Computed values

According to LAK ΔSCF on r2SCAN geometries, an O atom (neighbours Ga at 1.83 Å (which has 4 O), Zn at 1.90 Å (3 O), In at 2.08 Å (6 O); 2.93 Å from the defect) at an O vacancy (charge 0; the missing O was bonded to 2 Ga and 2 Zn; nearest metals Ga at 1.5 Å, Ga at 1.6 Å, Zn at 2.5 Å, Zn at 3.3 Å and Zn at 3.6 Å) in low-density a-InGaZnO₄ (ρ = 5.24 g/cm³) (remark: not checked against measurements; a learned potential made the glass) has a core-level O 1s binding-energy shift (relative to its element's mean in the defect-free film) of -0.60 eV.